Calculated properties

We ran r2SCAN-D4//ωB97X-D3(BJ) on the gas-phase dissociative electron attachment e⁻ + Ti(OMe)3(OSiMe3) → Ti(OMe)2(OSiMe3)⁻ + OCH3 (remark: not checked against measurements) and found that its 0 K thermochemical threshold energy is 4.00 eV.
When the gas-phase ion-pair formation e⁻ + GeF(hmds) → Ge(hmds)⁺ + F⁻ + e⁻ (hmds: bis(trimethylsilyl)amido) is calculated with PBE0-D3(BJ)//ωB97X-D3(BJ) (remark: not checked against measurements), the 0 K thermochemical threshold energy is 7.83 eV.
We ran r2SCAN-D4//ωB97X-D3(BJ) on the gas-phase dissociative ionization e⁻ + ScH(OiPr)2 → Sc(OiPr)2 + H⁺ + 2 e⁻ (remark: not checked against measurements) and found that its 0 K thermochemical threshold energy is 16.55 eV.
We ran r2SCAN-D4//ωB97X-D3(BJ) on the gas-phase dissociative ionization e⁻ + BMe3(SMe2) → BMe3 + Me2S⁺ + 2 e⁻ (remark: not checked against measurements) and found that its 0 K thermochemical threshold energy is 8.71 eV.
We ran B2GP-PLYP-D3(BJ)//ωB97X-D3(BJ) on the gas-phase ion-pair formation e⁻ + TaCl3(OiPr)2 → TaCl3(OiPr)⁻ + OiPr⁺ (rearranged) + e⁻ (remark: not checked against measurements) and found that its 0 K thermochemical threshold energy is 8.73 eV.
When the gas-phase dissociative ionization e⁻ + ScEt3 → ScEt2⁺ (rearranged) + C2H5 + 2 e⁻ is calculated with r2SCAN-D4//ωB97X-D3(BJ) (remark: not checked against measurements), the 0 K thermochemical threshold energy is 7.90 eV.
We ran CCSD(T)//ωB97X-D3(BJ) on the gas-phase dissociative ionization e⁻ + MnMe(CO)3 → MnMe(CO)2 + CO⁺ + 2 e⁻ (remark: not checked against measurements; some of this molecule's thresholds have a large triples correction; a ground state's spin is unsure) and found that its 0 K thermochemical threshold energy is 15.26 eV.
When the gas-phase dissociative ionization e⁻ + AsMe2(NEtMe) → AsMe(NEtMe)⁺ + CH3 + 2 e⁻ is calculated with CCSD(T)//ωB97X-D3(BJ) (remark: not checked against measurements), the 0 K thermochemical threshold energy is 8.82 eV.
We ran CCSD(T)//ωB97X-D3(BJ) on the process e⁻ + SnCl3(OSiH3) → SnCl3 + SiH3O⁻ (dissociative attachment, gas phase) (remark: not checked against measurements) and found that its 0 K thermochemical threshold energy is 0.72 eV.
When the gas-phase dissociative ionization e⁻ + Zr(NHMe)(NMe2)3 → Zr(NHMe)(NMe2)2⁺ + NMe2 + 2 e⁻ is calculated with B2GP-PLYP-D3(BJ)//ωB97X-D3(BJ) (remark: not checked against measurements), the 0 K thermochemical threshold energy is 8.99 eV.
We ran r2SCAN-D4//ωB97X-D3(BJ) on the gas-phase ion-pair formation e⁻ + Hf(vinyl)(NMe2)3 → Hf(vinyl)(NMe2)2⁺ + NMe2⁻ + e⁻ (remark: not checked against measurements) and found that its 0 K thermochemical threshold energy is 8.95 eV.
We ran PBE0-D3(BJ)//ωB97X-D3(BJ) on the gas-phase dissociative ionization e⁻ + Co(CO)(NO)(py) → Co(NO)(py)⁺ (rearranged) + CO + 2 e⁻ (py: pyridine) (remark: not checked against measurements; a ground state's spin is unsure) and found that its 0 K thermochemical threshold energy is 7.21 eV.
We ran CCSD(T)//ωB97X-D3(BJ) on the gas-phase dissociative ionization e⁻ + VCp(OH) → V(OH)⁺ + Cp + 2 e⁻ (remark: not checked against measurements) and found that its 0 K thermochemical threshold energy is 11.69 eV.
When the gas-phase dissociative electron attachment e⁻ + SiMe3(CH2tBu) → SiMe3 + CH2tBu⁻ is calculated with CCSD(T)//ωB97X-D3(BJ) (remark: not checked against measurements), the 0 K thermochemical threshold energy is 3.64 eV.
We ran PBE0-D3(BJ)//ωB97X-D3(BJ) on the gas-phase dissociative electron attachment e⁻ + W(vtms)(CO)4 → W(vtms)(CO)3⁻ (rearranged) + CO (vtms: vinyltrimethylsilane) (remark: not checked against measurements) and found that its 0 K thermochemical threshold energy is 0.08 eV.
We ran CCSD(T)//ωB97X-D3(BJ) on the F⁻ + CF3CHFCF2⁺ ion-pair channel of gas-phase CF3CHFCF3 under electron impact (parent molecule: 1,1,1,2,3,3,3-heptafluoropropane) (remark: not checked against measurements) and found that its 0 K thermochemical threshold energy is 10.71 eV.
We ran CCSD(T)//ωB97X-D3(BJ) on the Cl⁻ + HfCl3(OH2)⁺ ion-pair channel of gas-phase HfCl4(OH2) under electron impact (remark: not checked against measurements) and found that its 0 K thermochemical threshold energy is 7.71 eV.
We ran r2SCAN-D4//ωB97X-D3(BJ) on the gas-phase dissociative ionization e⁻ + Mo(NtBu)(NMe2)2 → Mo(NtBu)(NMe2) + NMe2⁺ (rearranged) + 2 e⁻ (remark: not checked against measurements; a ground state's spin is unsure) and found that its 0 K thermochemical threshold energy is 8.84 eV.
We ran CCSD(T)//ωB97X-D3(BJ) on the gas-phase dissociative ionization e⁻ + AlBr3(thf) → AlBr3 + THF⁺ + 2 e⁻ (thf: tetrahydrofuran) (remark: not checked against measurements) and found that its 0 K thermochemical threshold energy is 11.00 eV.
When the gas-phase dissociative ionization e⁻ + Hf(OMe)4(PMe3) → Hf(OMe)4⁺ + PMe3 + 2 e⁻ is calculated with B2GP-PLYP-D3(BJ)//ωB97X-D3(BJ) (remark: not checked against measurements), the 0 K thermochemical threshold energy is 9.77 eV.
When the gas-phase dissociative electron attachment e⁻ + Pt(NH2)(acac) → Pt(acac)⁻ + NH2 (acac: acetylacetonato) is calculated with ωB97M-V//ωB97X-D3(BJ) (remark: not checked against measurements), the 0 K thermochemical threshold energy is 2.41 eV.
When the gas-phase dissociative ionization e⁻ + Zr(MeCp)Me → ZrMe + MeCp⁺ + 2 e⁻ is calculated with CCSD(T)//ωB97X-D3(BJ) (remark: not checked against measurements; a ground state's spin is unsure; spin-contaminated), the 0 K thermochemical threshold energy is 12.66 eV.
We ran CCSD(T)//ωB97X-D3(BJ) on the gas-phase dissociative electron attachment e⁻ + Si(tBu)F3 → Si(tBu)F2 + F⁻ (remark: not checked against measurements) and found that its 0 K thermochemical threshold energy is 3.72 eV.
When the gas-phase ion-pair formation e⁻ + TeH(hmds) → Te(hmds)⁺ + H⁻ + e⁻ (hmds: bis(trimethylsilyl)amido) is calculated with PBE0-D3(BJ)//ωB97X-D3(BJ) (remark: not checked against measurements), the 0 K thermochemical threshold energy is 9.02 eV.